Simulation summary

Ho2Ge2O7 [P41212] by r2SCAN → modulus of rigidity 65 GPa, Young's modulus 170 GPa
tetragonal Ba3TiO5 [P4/ncc, No. 130] by r2SCAN+U → modulus of rigidity 36 GPa, Young's modulus 88 GPa
triclinic Li2Cu2Mg2PH4Br9 [P1, No. 1] by r2SCAN → modulus of rigidity 6 GPa, Young's modulus 15 GPa
orthorhombic CsLa2AgSe4 [Cmcm, No. 63] by r2SCAN+rVV10 → modulus of rigidity 21 GPa, Young's modulus 53 GPa
triclinic CuZn14Al9V8N32 [P1, No. 1] by r2SCAN → modulus of rigidity 82 GPa, Young's modulus 213 GPa
wurtzite LiF [P63mc, No. 186] by r2SCAN → modulus of rigidity 22 GPa, Young's modulus 58 GPa; vs measured: LiF (Fm-3m): Young's modulus 110 GPa; LiF (rock salt, Fm-3m): shear modulus 48.98 GPa (298 K, adiabatic, Hill average from single-crystal constants, ultrasonic pulse)
orthorhombic PbSnTe3 [Pnma, No. 62] by r2SCAN+rVV10 → modulus of rigidity 14 GPa, Young's modulus 34 GPa
Zr6GeBiN2 [Pmmn] by PBEsol → modulus of rigidity 73 GPa, Young's modulus 188 GPa
BN [P-6m2] by r2SCAN → modulus of rigidity 91 GPa, Young's modulus 222 GPa; vs measured: BN (cubic, F-43m): shear modulus 409 GPa; BN (phase not stated): Young's modulus 83 GPa (ceramic, hot-pressed, 5% porosity)
Ni2ZnGe3 [P-4m2] by r2SCAN → modulus of rigidity 41 GPa, Young's modulus 112 GPa
cubic Ce2Ac2O7 [Fd-3m, No. 227] by r2SCAN+rVV10 → modulus of rigidity 64 GPa, Young's modulus 165 GPa
cubic Lu4BiSb3 [Pm-3m, No. 221] by r2SCAN → modulus of rigidity 43 GPa, Young's modulus 107 GPa
rhombohedral ZrTiN2 [R-3m, No. 166] by r2SCAN → modulus of rigidity 151 GPa, Young's modulus 380 GPa
trigonal Mg15Te4Se11 [P3m1, No. 156] by r2SCAN → modulus of rigidity 16 GPa, Young's modulus 44 GPa
monoclinic CuGeO3 [C2/m, No. 12] by r2SCAN+U+rVV10 → modulus of rigidity 32 GPa, Young's modulus 81 GPa
hexagonal LaNi2 [P63/mmc, No. 194] by r2SCAN → modulus of rigidity 23 GPa, Young's modulus 64 GPa